{"compound": "clean AlN(10-10)", "system": "recoil ejection of N from the surface, kick 25° from the outward normal at a random open azimuth to the N atom, which has 3 N-Al bonds to the surface and is outermost, 0.93 nm² cell at 0 K, one trajectory after a recoil of 10.47 eV", "method": "r2SCAN molecular dynamics", "strongest attractive force pulling the nitrogen atom back towards the surface [eV/Å]": 5.89, "nitrogen height increase Δh at peak force [Å]": 1.06, "ejection angle from the surface normal as the N clears the surface [°]": 27, "lateral kinetic energy of the N atom as it clears the surface [eV]": 0.20, "total kinetic energy of the slab atoms at the moment the N comes clear [eV]": 0.60, "maximum atomic displacement in the slab as the N atom clears the surface [Å]": 0.55}